[PBEsol+D3(BJ)] Cd6SeTe5 (R3) (remark: doubtful: it includes the strain energy of another functional's geometry): formation enthalpy = -0.28 eV per atom
[GGA-PBEsol] Zr₂AuAs₄ (P4̄m2): C33 = 162.5 GPa, C44 = 52.37 GPa, Poisson's ratio (Voigt–Reuss–Hill average) = 0.308, polycrystalline longitudinal elastic wave velocity v_l = 4.758 km/s, shear sound speed (polycrystalline) = 2.507 km/s, Debye temperature from elastic wave velocities = 312.5 K